DFT results

Int2 of In-P bond oxidation by H2O2(aq) in In(OH)2(H2O)-PH2, a cluster model of InP, no further explicit waters, etchant at 1 mol/L, multistep oxidation; at this point: with the bond whole and a new group other than water on the metal; B3LYP-D4/C-PCM; In(central)–P(leaving) bond length: 2.733 Å